compound; symmetry; functional; result
ScRhBi; F-43m; r2SCAN; r2SCAN electron-phonon resistivity at 300 K in the lowest-resistivity direction 30.39 μΩ cm
Ti2ZnC; R-3m; r2SCAN; "r2SCAN electron-phonon resistivity at 300 K in the lowest-resistivity direction 29.57 μΩ cm; ρ_max/ρ_min over crystal directions in r2SCAN 2.03; electrical resistivity due to phonon scattering at 77 K, calculated with Ziman's formula and the r2SCAN functional 5.33 μΩ cm; temperature coefficient of the phonon-limited resistivity at 300 K in r2SCAN 0.391 % per K; electron transport lifetime τtr at 300 K (Drude model, r2SCAN) 10.3 fs; plasma energy ħω_p (r2SCAN) 3.66 eV"
perovskite LiNiH3; -; r2SCAN; "r2SCAN electron-phonon resistivity at 300 K in the lowest-resistivity direction 3.60 μΩ cm; ρ_max/ρ_min over crystal directions in r2SCAN 1; resistivity due to phonon scattering at 77 K, calculated with Ziman's formula 0.12 μΩ cm; temperature coefficient of the phonon-limited resistivity at 300 K in r2SCAN 0.67 % per K; electron transport lifetime τtr at 300 K (Drude model, r2SCAN) 34.6 fs; plasma energy ħω_p (r2SCAN) 6.27 eV"
LaRuSi3; I4mm; r2SCAN; "r2SCAN electron-phonon resistivity at 300 K in the lowest-resistivity direction 20.64 μΩ cm; ρ_max/ρ_min over crystal directions in r2SCAN 1.55; electrical resistivity due to phonon scattering at 77 K, calculated with Ziman's formula and the r2SCAN functional 3.37 μΩ cm; temperature coefficient of the phonon-limited resistivity at 300 K in r2SCAN 0.382 % per K; electron transport lifetime τtr at 300 K (Drude model, r2SCAN) 9.9 fs; plasma energy ħω_p (r2SCAN) 4.28 eV"